First-principles data

Calculations on CsCaCl3 (cesium calcium chloride) (P63/mmc, no. 194) with r2SCAN+rVV10 yield a density of 2.94 g/cc, a decomposition energy (negative if stable) of 59 meV per atom and an E_coh per atom of 4.02 eV per atom. Measurements on CsCaCl3 (Pm-3m) find a density of 2.9 g/cm³. With r2SCAN+rVV10, we obtain for AuGaTe4Zn2 (P-42c, no. 112) a density of 6.53 g/cc, a decomposition energy (negative if stable) of 45 meV per atom and an E_coh per atom of 2.89 eV per atom. With r2SCANh, we obtain for AsFe2O5 (I41/amd, no. 141) a density of 4.61 g/cc. With r2SCAN+U, we obtain for RaFeO3 (C2/c) a density of 7.32 g/cc. With r2SCAN+U, we obtain for CrF7Mo (C2/c, no. 15) a density of 3.45 g/cc and a decomposition energy (negative if stable) of 42 meV per atom. With r2SCAN+rVV10, we obtain for I4MoRb (P21/m, no. 11) a density of 4.39 g/cc, a decomposition energy (negative if stable) of 75 meV per atom and an E_coh per atom of 2.86 eV per atom. With r2SCAN+rVV10, we obtain for AuRbS3 (C2/c, no. 15) a density of 4.73 g/cc and an E_coh per atom of 3.28 eV per atom. Calculations on Bi5Lu2Pd5Sc3 (I-4m2, no. 119) with r2SCAN+rVV10 yield a density of 9.99 g/cc, a decomposition energy (negative if stable) of 3 meV per atom and an E_coh per atom of 4.71 eV per atom.